First-principles data

FeSr<sub>2</sub>TeO<sub>6</sub> (Fm-3m, #225)
functional: PBEsol
formation energy per atom: -2.0 eV atom⁻¹

GeSiN2O (Cm), -1.5% uniaxial strain along [100], other dimensions held
functional: PET-MAD-S 1.6 (machine-learned potential)
E<sub>strain</sub>: 1.771 meV per atom
uniaxial stress (tension positive): -2.889 GPa

ordered GeS<sub>0.5</sub>Te<sub>0.5</sub> (Pm, #6)
functional: PBE
conduction-band effective mass: 0.24 m_0

GdLuO<sub>3</sub> (P3m1, #156)
functional: PBEsol
density: 9.691 g/cm^3
mean nearest-neighbour (NN) spacing: 2.237 Å
a-axis length: 3.618 Å
unit-cell edge length c: 5.747 Å
mean distance d<sub>avg</sub> of the 7 nearest atoms from the Lu site: 2.322 Å

Ruddlesden-Popper SnSr<sub>2</sub>O<sub>4</sub> (I4/mmm, #139)
functional: GLLB-SC
conduction-band effective mass: 0.42 m_0

NbH (I4/mmm), +1.5% biaxial strain in the (001) plane, other dimensions held
functional: PBEsol
electronic DOS in a window of about ±0.2 eV centered on the Fermi energy: 0.516 states/eV per atom
⟨v<sub>F</sub>⟩: 4.872 10⁵ m/s
E<sub>strain</sub>: 5.286 meV per atom
direction-averaged in-plane stress σ<sub>ip</sub> (positive for tension): 6.085 GPa

TaW (Cmmm), -2.4% biaxial strain in the (100) plane
functional: CHGNet 0.3.0 (machine-learned potential)
lowest q = 0 optical phonon frequency ν<sub>opt</sub> (minus sign if imaginary): 52.17 cm⁻¹

L12 Pt<sub>3</sub>Ti, +1.2% biaxial strain parallel to (001)
functional: AM05
remark: doubtful: the differences between the cells may be largely numerical noise or rounding; without LO-TO splitting
highest-frequency Γ mode without LO–TO splitting: 193 cm⁻¹